Calculated properties

Crystal & Case & Functional & Remark & Passivation reaction energy (negative if exothermic) exchanging atoms with H2 molecules and F2 molecules, Fermi level at mid-gap of amorphous InGaZnO4 [eV] & Passivation reaction energy (negative if exothermic) from HF, Fermi level at mid-gap of amorphous InGaZnO4 [eV] \\
\hline
an O vacancy with added H and F near the interface of amorphous HfO2 on amorphous InGaZnO4 & 5.7 Å into the amorphous HfO2 from interface 1 & r2SCAN meta-GGA & one site in one model; a lower structure may be missing; not checked against measurements & -4.79 & -1.97 \\